First-principles data

1. α-Al2O3, fluorine–hydrogen defect pair (F_{O}–H_{i}), charge -1, spin 1/2, about C1 symmetry, nucleus: Al with 1 H at 1.58 Å and 5 O at 1.88 to 2.15 Å, 3.6 Å from the atom with the most spin: hybrid DFT (HSE06) (remark: this charge is never the stable one; the isotropic part lacks core polarization) smallest-magnitude principal value of the ²⁷Al hyperfine tensor 279 MHz, principal ²⁷Al hyperfine coupling of second-largest magnitude 280 MHz, largest-magnitude principal value of the ²⁷Al hyperfine tensor 308 MHz
2. AlN, nitrogen interstitial (N_{i}), charge 0, spin 1/2, about Cs symmetry, nucleus: Al with 4 N at 1.84 to 1.87 Å, 1.84 Å from the atom with the most spin: hybrid DFT (HSE06) (remark: the isotropic part lacks core polarization) smallest-magnitude principal value of the ²⁷Al hyperfine tensor -21.2 MHz, principal ²⁷Al hyperfine coupling of second-largest magnitude -21.5 MHz, largest-magnitude principal value of the ²⁷Al hyperfine tensor -23.4 MHz